{"formula": "neutral complex [Ta(C₃H₄O₃)(OH)₃(H₂O)] in water", "case": "distorted octahedral, singlet, ligand bound by 1 alcohol O and 1 carboxyl O; ligand, in any protonation state: L-lactate", "xc": "B3LYP-D4/C-PCM with no outer waters", "bond length from Ta to the ligand's alcohol O [Å]": 1.945, "r(Ta–O_carboxyl) [Å]": 2.120, "shortest Ta–OH bond length [Å]": 1.917, "longest Ta–OH bond [Å]": 1.932, "Ta–O distance to the aqua ligand [Å]": 2.299}